Simulation summary

We ran G0W0@r2SCAN on Hf3SiO8 (space group I-42m) and found that its calculated minimum direct gap minus fundamental gap from G0W0, excluding exciton binding is 0.25 eV.

When La3Al5O12 garnet is calculated with G0W0@r2SCAN, the calculated minimum direct gap minus fundamental gap from G0W0, excluding exciton binding is 0.00 eV.

We ran G0W0@r2SCAN on breyite (CaSiO3) and found that its calculated minimum direct gap minus fundamental gap from G0W0, excluding exciton binding is 0.00 eV.

We ran G0W0@r2SCAN on tetragonal Sc2ZrWO8 (space group I-4, #82) and found that its calculated minimum direct gap minus fundamental gap from G0W0, excluding exciton binding is 0.12 eV.

We ran G0W0@r2SCAN on scheelite-type ZrGeO4 and found that its calculated minimum direct gap minus fundamental gap from G0W0, excluding exciton binding is 0.15 eV.

We ran G0W0@r2SCAN on spinel CdAl2O4 (space group Fd-3m) and found that its calculated minimum direct gap minus fundamental gap from G0W0, excluding exciton binding is 0.00 eV.

We ran G0W0@r2SCAN on Li2CaSiO4 (space group I-42m) and found that its calculated minimum direct gap minus fundamental gap from G0W0, excluding exciton binding is 0.47 eV.

When monoclinic CaSi7N10 (space group Pc, #7) is calculated with G0W0@r2SCAN, the calculated minimum direct gap minus fundamental gap from G0W0, excluding exciton binding is 0.13 eV.

When ZnAl2Se2S2 (space group C2) is calculated with G0W0@r2SCAN, the calculated minimum direct gap minus fundamental gap from G0W0, excluding exciton binding is 0.09 eV.

We ran G0W0@r2SCAN on wolframite-type ScTaO4 (space group P2/c) and found that its calculated minimum direct gap minus fundamental gap from G0W0, excluding exciton binding is 0.00 eV.

We ran G0W0@r2SCAN on monoclinic Sr2Hf3O8 (space group C2/m, #12) and found that its calculated minimum direct gap minus fundamental gap from G0W0, excluding exciton binding is 0.22 eV.

We ran G0W0@r2SCAN on double perovskite Ba2MgWO6 (space group Fm-3m, #225) and found that its calculated minimum direct gap minus fundamental gap from G0W0, excluding exciton binding is 0.06 eV.

We ran G0W0@r2SCAN on triclinic C18H5BO2NSClF10 (space group P-1, #2) and found that its calculated minimum direct gap minus fundamental gap from G0W0, excluding exciton binding is 0.00 eV.

We ran G0W0@r2SCAN on tetragonal Sr2AlO3F (space group P4/nmm, #129) and found that its calculated minimum direct gap minus fundamental gap from G0W0, excluding exciton binding is 0.91 eV.